Computed values

- PbHg3Te4 (space group Pm, #6): rMS-RPBEl (remark: doubtful: it includes the strain energy of another functional's geometry) energy per atom referenced to the Amm2 atomic arrangement -0.003 meV atom⁻¹
- Fe5PtPdNi (space group Imma): r2SCAN (remark: doubtful: it includes the strain energy of another functional's geometry) energy per atom referenced to the Amm2 atomic arrangement -0.806 meV atom⁻¹
- Cd3HgSeS3 (space group Imm2, #44): HSE03 (remark: doubtful: it includes the strain energy of another functional's geometry) energy per atom referenced to the Amm2 atomic arrangement 4.352 meV atom⁻¹
- KTlInF7 (space group Immm), Imm2 order with 100% unlike pairs: PBEsol energy per atom referenced to the Amm2 atomic arrangement -2.237 meV atom⁻¹
- RuPd3Ir2Si3 (space group Ima2): HSE06 (remark: doubtful: it includes the strain energy of another functional's geometry) energy per atom referenced to the Amm2 atomic arrangement 3.035 meV atom⁻¹
- Y2FeCoGe4 (space group C2), C2 order: r2SCAN (remark: doubtful: the cells may differ in a second way, such as a distortion that only some of them made, so their differences needn't come from the stated change) energy per atom referenced to the Amm2 atomic arrangement -2.325 meV atom⁻¹
- HfSi3C4 (space group P-43m), Imm2 order with 50% unlike pairs: LDA (VWN) (remark: doubtful: it includes the strain energy of another functional's geometry) energy per atom referenced to the Amm2 atomic arrangement 1.288 meV atom⁻¹
- BaSrZr2O6 (space group P4/mmm, #123): PET-OMAD-S (machine-learned potential) (remark: doubtful: the cells may differ in a second way, such as a distortion that only some of them made, so their differences needn't come from the stated change) energy per atom referenced to the Amm2 atomic arrangement 2.208 meV atom⁻¹
- WMo2CrC4 (space group Imm2), Imm2 order with 44% unlike pairs: optB88-vdW (remark: doubtful: it includes the strain energy of another functional's geometry) energy per atom referenced to the Amm2 atomic arrangement 0.045 meV atom⁻¹
- Cd2Hg2SeTe3 (space group Cm): PBEsol energy per atom referenced to the Amm2 atomic arrangement -0.622 meV atom⁻¹
- Nb4Mo2Si3Ge (space group Immm, #71): HSE06 (remark: doubtful: it includes the strain energy of another functional's geometry) energy per atom referenced to the Amm2 atomic arrangement -0.690 meV atom⁻¹
- TaV3Ir2Co4 (space group Pmc21, #26): r2SCAN (remark: doubtful: the cells may differ in a second way, such as a distortion that only some of them made, so their differences needn't come from the stated change) energy per atom referenced to the Amm2 atomic arrangement -13.00 meV atom⁻¹